formula	system	theory	remark	Bader charge on Ni in the ground state [e]	Q_Bader of Ni (final state, incl. core-hole charge) [e]
bare NiSi(010), in the setting Pnma, whose b is the shortest axis	surface Ni atom (bonded to 5 Si, and to Mg of the adsorbate; 0.1 Å below the adsorbate-free surface's top heavy atom) beside adsorbed MgCp2 (with a ligand detached from its metal), coverage 0.89 per nm²	r2SCAN on r2SCAN+rVV10 geometries	the thin slab distorts; the surface is metastable, as it has a lower form; partly dissociated, with a bond stretched by over 18%; at best metastable, as a reacted form is lower	-0.58	-0.20